When rhombohedral LiNbO3 (LN) (R3c) (LiNbO3-type, equibiaxial tensile strain in the (10-10) plane, relaxed along the plane normal) is calculated with r2SCAN, the distance between the Li-O neighbours that the load stretches most (at 6.4% biaxial strain) is 2.491 Å, the distance between the Li-O neighbours that the load stretches most (at 6.9% biaxial strain) is 2.565 Å, the distance between the Li-O neighbours that the load stretches most (at 8% biaxial strain) is 2.712 Å and the distance between the Li-O neighbours that the load stretches most (at 10% biaxial strain) is 2.949 Å.
When rhombohedral LiTaO3 (lithium tantalate) (R3c) (LiNbO3-type phase, stretched in the [10-11] direction under uniaxial stress conditions) is calculated with r2SCAN, the distance between the Li-O neighbours that the load stretches most (at 10% tensile strain) is 2.652 Å and the distance between the Li-O neighbours that the load stretches most (at 12.5% tensile strain) is 2.957 Å.